DFT results

formula & space group & method & result \\
\hline
Ga$_5$Ru$_2$La & Immm & DFT (r2SCAN) & occupation n_4s per Ga atom 1.0; DOS-weighted average of E − E$_F$ over occupied Ga 4s states -6.59 eV; occupation n_4p per Ga atom 1.9; DOS-weighted average of E − E$_F$ over occupied Ga 4p states -3.43 eV \\
SnIn$_2$FeO$_6$ & P1 & r2SCAN+U & ∂E$_g$/∂p 4.7 meV/GPa; computed slope of E$_g$ versus the natural logarithm of volume -0.78 eV; computed direct-gap volume deformation potential a$_V$ -0.89 eV; logarithmic volume derivative of the magnetic moment 0.01; hydrostatic bulk modulus 167 GPa \\
AlCuNb & Amm2 & DFT (r2SCAN) & real dielectric function ε$_1$(633 nm) -3.5; imaginary part of the relative permittivity at 633 nm 22 \\
SrCa2F7 & C2/m & DFT (r2SCAN) & Bader volume averaged over Sr sites 15.8 Å³; Bader volume averaged over Ca sites 11.7 Å³; Bader volume averaged over F sites 15.1 Å³ \\
RaTeO$_3$ & P2$_1$/m & DFT (r2SCAN) & energy above the ground-state hull 0.0 meV/atom; cohesive energy 4.50 eV/atom; theoretical density 6.65 g/cm³; SOC-corrected formation energy -2.036 eV/atom \\
GaPt$_2$YGe & P4/nmm & DFT (r2SCAN) & ħω_p 4.79 eV; Fermi velocity v$_F$ (rms) 5.67 ×10⁵ m/s; figure of merit ρ$_{0λ}$ 12.7 ×10⁻¹⁶ Ω m²; ω$_p$,min 3.55 eV; maximum plasma frequency 5.30 eV; product of resistivity and electron mean free path along the most favourable axis 10.1 ×10⁻¹⁶ Ω m² \\
In$_2$PtNiMg$_2$Li$_2$ & P$\bar{4}$m2 & DFT (r2SCAN) & real dielectric function ε$_1$(633 nm) -6.9; imaginary part of the relative permittivity at 633 nm 9.2 \\
LiAc4CuO8 & Cmmm & r2SCAN shifted to the HSE06 gap & computed offset of the absorption onset above the band gap 0.40 eV; E$_{onset}$ (direct absorption, α = 10/μm) 3.21 eV; linear absorption coefficient (direct transitions, 589 nm) 1.9 per μm; ideal solar cell efficiency for a 0.5 μm thick absorber with direct absorption only 16.9 % \\
Al$_3$Cu$_2$NiZr$_2$Sc & Amm2 & DFT (r2SCAN) & bulk modulus 127 GPa \\
In$_2$Ir$_2$Mg & Immm & DFT (r2SCAN) & Im ε$_{inter}$ at ħω = 0.5 eV 19; Im ε$_{inter}$ at ħω = 0.75 eV 27; Im ε$_{inter}$ at ħω = 1 eV 33; Im ε$_{inter}$ at ħω = 1.25 eV 21; Im ε$_{inter}$ at ħω = 1.5 eV 20; Im ε$_{inter}$ at ħω = 2 eV 16 \\
Gd2SnH2 & I4/mmm & DFT (r2SCAN) & DOS at E$_F$ with SOC 0.08 per eV per atom \\
In$_2$Ag$_9$Mg & P4/mmm & DFT (r2SCAN) & occupation n_4d per Ag atom 9.8; DOS-weighted average of E − E$_F$ over occupied Ag 4d states -5.11 eV; occupation n_5s per In atom 1.4; DOS-weighted average of E − E$_F$ over occupied In 5s states -5.93 eV; occupation n_5p per In atom 2.6; DOS-weighted average of E − E$_F$ over occupied In 5p states -3.32 eV \\
ScVRh4Ga2 & P4/mmm & DFT (r2SCAN) & V/N 14.2 A^3/atom \\
PuThP$_2$ & R$\bar{3}$m & DFT (r2SCAN) & CIELAB lightness L* 64; CIE a* -4; CIE b* -1; C* (CIELAB color) 4 \\
Ga$_4$CuIr$_3$ & I4/mmm & DFT (r2SCAN) & average QTAIM charge of Ir -0.98 e; average QTAIM charge of Cu 0.05 e; average QTAIM charge of Ga 0.72 e \\
PuTlKBr$_6$ & P$\bar{3}$1c & r2SCAN+rVV10 & V/N 37.9 A^3/atom \\
Nb$_8$Ti & I4/mmm & DFT (r2SCAN) & elastic stiffness constant C$_{11}$ 243 GPa; elastic stiffness constant C$_{12}$ 132 GPa; elastic stiffness constant C$_{13}$ 126 GPa; elastic stiffness constant C$_{33}$ 247 GPa; elastic stiffness constant C$_{44}$ 14.2 GPa; elastic stiffness constant C$_{66}$ 16.9 GPa \\
Cd$_2$Cs$_3$GeCl$_9$ & P$\bar{3}$m1 & r2SCAN+rVV10 & V/N 28.6 A^3/atom \\
La$_4$Sb$_3$Se & P2/c & r2SCAN+rVV10 & DOS at E$_F$ with SOC 0.31 per eV per atom \\
AgB2S4O16 & P-1 & DFT (r2SCAN) & Bader volume averaged over Ag sites 15.6 Å³; Bader volume averaged over B sites 1.1 Å³; Bader volume averaged over S sites 3.6 Å³; Bader volume averaged over O sites 15.5 Å³ \\
AgInSn2 & R3m & DFT (r2SCAN) & energy width ΔE of the hyperbolic window 0.00 eV; mean ε2 over 800–2500 nm (interband only, no Drude term) 54 \\
SnPtS & Pca2$_1$ & DFT (r2SCAN) & m*$_{DOS}$ (electrons) 0.60 m_e; CB effective density of states at 300 K 1.2e+19 cm^-3; energy separation to the next conduction band 0.26 eV; effective mass of a hole (m*$_h$) 0.50 m_e; density of states effective mass of holes 1.7 m_e; 300 K effective density of valence-band states N$_V$ 5.5e+19 cm^-3 \\
TaCo$_2$Sr$_3$O$_9$ & C2 & r2SCAN+U & elastic stiffness constant C$_{44}$ 58.8 GPa; elastic stiffness constant C$_{55}$ 81.7 GPa; elastic stiffness constant C$_{66}$ 62.7 GPa; elastic stiffness constant C$_{15}$ 14.6 GPa; elastic stiffness constant C$_{25}$ 8.8 GPa; elastic stiffness constant C$_{35}$ 5.5 GPa \\
Cu$_5$RuSc$_6$ & Cmmm & DFT (r2SCAN) & Bader volume averaged over Sc sites 11.3 Å³; Bader volume averaged over Ru sites 26.2 Å³; Bader volume averaged over Cu sites 21.7 Å³ \\
AlPtPd$_2$ & I4/mcm & DFT (r2SCAN) & principal EFG component V$_{zz}$ at the Pd site 4.85 ×10²¹ V/m²; palladium electric field gradient (EFG) asymmetry parameter 0.84; Pd quadrupolar coupling magnitude 77.4 MHz; max. NQR freq. (Pd) 21.0 MHz; principal EFG component V$_{zz}$ at the Al site -1.07 ×10²¹ V/m²; aluminum electric field gradient (EFG) asymmetry parameter 0.00 \\
CaKSbI$_6$ & P312 & r2SCAN shifted to the HSE06 gap + spin-orbit coupling & ordinary refractive index at 589 nm 2.44; refractive index along the c axis at 589 nm 2.40 \\
Cs2Ti6O13 & C2/m & DFT (r2SCAN) & m*$_{DOS}$ (electrons) 4.3 m_e; CB effective density of states at 300 K 2.2e+20 cm^-3; energy separation to the next conduction band 0.02 eV; effective mass of a hole (m*$_h$) 3.6 m_e; density of states effective mass of holes 4.4 m_e; 300 K effective density of valence-band states N$_V$ 2.3e+20 cm^-3 \\
ReErB$_4$ & Pbam & DFT (r2SCAN) & elastic stiffness constant C$_{44}$ 199 GPa; elastic stiffness constant C$_{55}$ 203 GPa; elastic stiffness constant C$_{66}$ 231 GPa \\
Ir$_2$Rh$_6$Ni & P$\bar{1}$ & DFT (r2SCAN) & shear modulus 129 GPa; Young's modulus (Y) 337 GPa; Poisson ratio 0.30; theoretical density 14.4 g/cm³; hydrostatic bulk modulus 285 GPa; A^U 0.30 \\
Zr3Ru2Pd & P4/mmm & DFT (r2SCAN) & reflectance trough wavelength 400 nm; reflectance at the local minimum of the reflection spectrum 43 % \\
Ni$_4$Hf$_2$ScSi$_4$ & Immm & DFT (r2SCAN) & formation energy -0.88 eV/atom \\
Cu$_2$Pt$_3$Mg & Cmmm & DFT (r2SCAN) & Im ε$_{inter}$ at ħω = 3 eV 13; Im ε$_{inter}$ at ħω = 5 eV 5.6 \\